Simulation summary

TlNiF7 (space group No. 4) by r2SCAN+U => mean atomic volume 12.1 Å³/atom
AcMgSi(001) surface (space group No. 139) by r2SCAN => surface energy σ 0.52 J/m^2
CaZn25S26 (space group No. 146) by r2SCAN => mean atomic volume 19.9 Å³/atom
Li3YSb2 (space group P-3m1) by r2SCAN+rVV10 => total magnetic moment per atom 0.00 Bohr magnetons per atom
PbSnO2 (space group No. 51) by r2SCAN+rVV10 => density 7.89 g/cm^3, decomposition energy ΔEd (compound minus competing phases) 98 meV atom⁻¹, atomisation energy per atom 4.40 eV atom⁻¹
Ca2MgTeO6 (space group No. 2) by r2SCAN+U, scaled to measurement => Mn²⁺ luminescence energy from r2SCAN+U 2.16 eV
TiO2 (space group No. 59) by rev-vdW-DF2 => barrier height for layer gliding 10.01 meV/Å², interlayer sliding barrier (at the harder gap if there are two) 10.01 meV/Å²
K2GeF6 (space group P63mc) by r2SCAN => density 3.38 g/cm^3, decomposition energy ΔEd (compound minus competing phases) -73 meV atom⁻¹, atomisation energy per atom 4.20 eV atom⁻¹ [experimental value: K2GeF6 (hexagonal): density 3.32 g/cm³]